DFT results

Task: estimate the transition-state theory on rev-vdW-DF2//r2SCAN+rVV10 result for the reaction O-H* + MoCl5 → O-MoCl4* + HCl at a full inhibitor layer of butylphosphonic acid (bound by BuPO3H2 + OH* → PC4H10O3* + H2O; 3.3 per nm²), less one molecule per cell, on amorphous HfO2 surface with an OH density of 6.7 nm⁻² (1.19 nm² supercell, gas pressure 10 Pa) (remark: not checked against measurements; from a constrained structure, not a true saddle; one patch of a glass that a learned potential made; with estimated vibrations).
Answer: Arrhenius E_a of the reaction from the adsorbed state at 400 °C 0.55 eV, log10 of the forward rate constant from the adsorbed state (s⁻¹) at 400 °C 9.1 and log10 of the reactive sticking coefficient at 400 °C -1.5

Task: estimate the transition-state theory on optB88-vdW//r2SCAN+rVV10 result for the reaction O-H* + HfCl4 → O-HfCl3* + HCl on methylated a-SiO2 (SiOCH model) with 2.8 Si-CH3 and 1.4 OH per nm² (1.45 nm² supercell, gas pressure 10 Pa) (remark: r2SCAN+rVV10 missed its lab check on sticking probabilities; one patch of a glass that a learned potential made; the slab may have a lower form).
Answer: Arrhenius E_a of the reaction from the adsorbed state at 250 °C 0.51 eV, log10 of the forward rate constant from the adsorbed state (s⁻¹) at 250 °C 7.5, log10(k_rev/s⁻¹) at 250 °C 8.9 and log10 of the reactive sticking coefficient at 250 °C -0.6

Q: What does transition-state theory on optB88-vdW//r2SCAN+rVV10 give for the reaction BuNH2 → C4H10N* + H* (by C-H scission; BuNH2 = butylamine) on clean Cu(111) (0.88 nm² supercell, gas pressure 10 Pa) (remark: r2SCAN+rVV10 missed its lab check on sticking probabilities)?
A: The Arrhenius E_a of the reaction from the adsorbed state at 250 °C is 1.12 eV, the log10 of the forward rate constant from the adsorbed state (s⁻¹) at 250 °C is 2.7 and the log10 of the reactive sticking coefficient at 250 °C is -5.2.

Q: What does transition-state theory on optB88-vdW//r2SCAN+rVV10 give for the reaction MoCl5 → MoCl5* (between the inhibitors) at a full inhibitor layer of benzotriazole (bound by benzotriazole → C6H4N3* + ½ H2; 5.0 per nm²), less one molecule per cell, on clean TiN (100) facet (1.78 nm² supercell, gas pressure 10 Pa) (remark: not checked against measurements; from a constrained structure, not a true saddle; its electronic state is in doubt; the adsorbed precursor is ionized, so this holds only at about one per cell; the top may be a constrained point on the way into the layer; with estimated vibrations)?
A: The Arrhenius E_a of the reaction from the adsorbed state at 400 °C is 1.56 eV, the log10 of the forward rate constant from the adsorbed state (s⁻¹) at 400 °C is 0.5 and the log10 of the forward turnover frequency in s⁻¹ at 400 °C, neglecting the reverse reaction is -4.9.